Calculated properties

formula, space group, case, method, remark, result
chalcopyrite AgGaS2, I-42d, +3% uniaxial strain along [100], r2SCAN, -, "energy relative to the unstrained cell 2.386 meV/atom; uniaxial stress, positive in tension 1.262 GPa"
ordered Ga0.25Al0.75P0.5As0.5, Amm2, biaxially strained by -1.6% in the (010) plane, PET-OMat-S (machine-learned potential), -, "energy relative to the unstrained cell 5.384 meV/atom; mean in-plane stress, positive in tension -2.480 GPa"
CoPtPdNi5, P4/mmm, -0.5% [110] uniaxial strain, EAM (force field), -, "energy relative to the unstrained cell 0.141 meV/atom; uniaxial stress, positive in tension -0.742 GPa"
ordered Ga1.75Al0.25NP, P3m1, applied [0001]–[11-20] shear of +3.38%, PBEsol, -, energy relative to the unstrained cell 2.747 meV/atom; shear stress 1.675 GPa
SrPb5Te6, C2/m, biaxially strained by -3% in the (001) plane, r2SCAN, -, "energy relative to the unstrained cell 12.10 meV/atom; mean in-plane stress, positive in tension -1.847 GPa"
Pd2CoSn4, C2/m, biaxially strained by +1.5% in the (001) plane, PET-MAD-S 1.6 (machine-learned potential), -, "energy relative to the unstrained cell 2.962 meV/atom; mean in-plane stress, positive in tension 1.370 GPa"
Y3RuSn3Ge2, P-62m, -1.5% [1-100] uniaxial strain, HSE06, doubtful, energy relative to the unstrained cell -1.794 meV/atom
tausonite (strontium titanium oxide), -, biaxially strained by +2.4% in the (111) plane, rigid-ion Morse (force field), -, "energy relative to the unstrained cell 15.49 meV/atom; mean in-plane stress, positive in tension 8.213 GPa"
rutile SnO2, P42/mnm, -0.8% uniaxial strain along [110], r2SCAN, -, "energy relative to the unstrained cell 0.888 meV/atom; uniaxial stress, positive in tension -2.959 GPa"
Mg2V2O7, P-1, "+1% uniaxial strain along [010], other dimensions held", PBEsol, -, "energy relative to the unstrained cell 0.507 meV/atom; uniaxial stress, positive in tension 1.331 GPa"
MoRu2Ni, P4/mmm, -0.8% [100] uniaxial strain, SevenNet-l3i5 (machine-learned potential), -, "energy relative to the unstrained cell 0.519 meV/atom; uniaxial stress, positive in tension -1.503 GPa"
RuCo3Ni3, R3m, biaxially strained by +0.75% in the (0001) plane, PET-OMat-S (machine-learned potential), -, "energy relative to the unstrained cell 1.717 meV/atom; mean in-plane stress, positive in tension 3.201 GPa"
BaLaCuS2Se, Cmcm, -1.5% biaxial strain in the (100) plane, SevenNet-l3i5 (machine-learned potential), -, "energy relative to the unstrained cell 3.182 meV/atom; mean in-plane stress, positive in tension -1.290 GPa"
D0a TaNi3, -, biaxially strained by -1% in the (001) plane, EAM (force field), -, "energy relative to the unstrained cell 2.488 meV/atom; mean in-plane stress, positive in tension -3.347 GPa"
B1 niobium(IV) carbide, -, applied [110]–[001] shear of +3.38%, HSE06, -, energy relative to the unstrained cell 8.341 meV/atom; shear stress 6.662 GPa
ordered Ta0.625Nb0.375, P4/mmm, biaxially strained by +0.75% in the (001) plane, r2SCAN, doubtful, energy relative to the unstrained cell 1.634 meV/atom
Hf4ZrSnN8, Amm2, -2.4% [010] uniaxial strain, SevenNet-l3i5 (machine-learned potential), -, "energy relative to the unstrained cell 9.962 meV/atom; uniaxial stress, positive in tension -11.05 GPa"
Ti3MoCo2Si3, Amm2, biaxially strained by +1% in the (001) plane, MACE-MPA-0 (machine-learned potential), -, "energy relative to the unstrained cell 2.602 meV/atom; mean in-plane stress, positive in tension 3.010 GPa"
WTiO4, I41md, biaxially strained by +2.4% in the (001) plane, PBEsol, -, "energy relative to the unstrained cell 14.62 meV/atom; mean in-plane stress, positive in tension 9.041 GPa"
BC8 silicon, -, "uniaxial strain ∥ [001]: +3.6%, transverse dimensions constant", MS0, -, "energy relative to the unstrained cell 14.48 meV/atom; uniaxial stress, positive in tension 7.039 GPa"
LaSO, Cmce, -2.4% biaxial strain in the (010) plane, PBEsol, -, "energy relative to the unstrained cell 12.27 meV/atom; mean in-plane stress, positive in tension -4.347 GPa"
ordered Hf0.5Zr0.5Ag4, C2/m, +2.4% [100] uniaxial strain, r2SCAN, doubtful, energy relative to the unstrained cell 2.587 meV/atom
Pt5Sn2, P4/mmm, +1% [110] uniaxial strain, PET-OMat-S (machine-learned potential), -, "energy relative to the unstrained cell 0.967 meV/atom; uniaxial stress, positive in tension 1.637 GPa"
Ti4TaAl5, P4/mmm, -1.6% biaxial strain in the (001) plane, EAM (force field), doubtful: it relaxed to a cell whose proportions differ from the given one's by over 8%, "energy relative to the unstrained cell 3.661 meV/atom; mean in-plane stress, positive in tension -2.186 GPa"